Calculated properties

[r²SCAN] AlPtLu in Pnma, C_i^{0}, 24-atom supercell, referenced to the pure elements: defect formation enthalpy ΔH_f = 1.44 eV
[PBEsol] ordered In0.375Ga0.625P0.75As0.25 in R3m, V_In^{0} (site 1 of 3), 48-atom supercell, referenced to the pure elements: defect formation enthalpy ΔH_f = 3.16 eV
[PBEsol] AlIn5N5As in P1, O_i^{0}, 24-atom supercell, referenced to the pure elements: defect formation enthalpy ΔH_f = -0.53 eV
[PBEsol] ordered TiNbGe3.5Si0.5 in C2, V_Nb^{0} (next to 8 Ge and 2 Si), 24-atom supercell, referenced to the pure elements: defect formation enthalpy ΔH_f = 2.80 eV
[PBEsol] Pd2Au3In in Fddd, neutral Au interstitial, 36-atom cell, from the pure elements: defect formation enthalpy ΔH_f = 3.80 eV
[HSE06] KAg2SbSe4 in I-42m, neutral K vacancy, 32-atom cell, from the pure elements (remark: doubtful: it includes the strain energy of another functional's geometry): defect formation enthalpy ΔH_f = 3.55 eV
[r2SCAN+rVV10] FeLa2LiO6 in R-3, Li_i^{0}, 40-atom supercell, referenced to the pure elements (remark: not the ground state; doubtful: it includes the strain energy of another functional's geometry): defect formation enthalpy ΔH_f = -0.14 eV
[PBEsol] SnGe7 in P-4m2, neutral Ge vacancy (site 2 of 4), 32-atom cell, Ge-rich: defect formation enthalpy ΔH_f = 1.50 eV
[HSE06] CaPtPdGa2 in P4/nmm, neutral Ga-on-Ca antisite, 30-atom cell, from the pure elements (remark: doubtful: it includes the strain energy of another functional's geometry): defect formation enthalpy ΔH_f = 2.22 eV
[PBEsol] InAgAuPd in P42/mmc, Au_In^{0}, 32-atom supercell, referenced to the pure elements: defect formation enthalpy ΔH_f = 0.46 eV
[r²SCAN] YZrAs in I4/mmm, neutral As-on-Y antisite, 30-atom cell, from the pure elements: defect formation enthalpy ΔH_f = 2.75 eV
[HSE06] TaNiSr2O6 in I4/m, V_Ni^{0}, 40-atom supercell, referenced to the pure elements (remark: doubtful: it includes the strain energy of another functional's geometry): defect formation enthalpy ΔH_f = 8.32 eV
[MS0] Zr4C2SbAs in P-6m2, Zr_As^{0}, 32-atom supercell, referenced to the pure elements (remark: doubtful: it includes the strain energy of another functional's geometry): defect formation enthalpy ΔH_f = 4.24 eV
[r2SCAN+SOC] AlZr4N3 in P63/mmc, Al_N^{0} (site 2 of 2), 48-atom supercell, referenced to the pure elements: defect formation enthalpy ΔH_f = 7.11 eV
[PBEsol] AlFeRuTa in F-43m, Al_Fe^{0}, 32-atom supercell, referenced to the pure elements (remark: doubtful): defect formation enthalpy ΔH_f = 1.34 eV
[HSE06] Pd9Ti2Mg in P4/mmm, V_Ti^{0}, 48-atom supercell, referenced to the pure elements (remark: doubtful: it includes the strain energy of another functional's geometry): defect formation enthalpy ΔH_f = 4.61 eV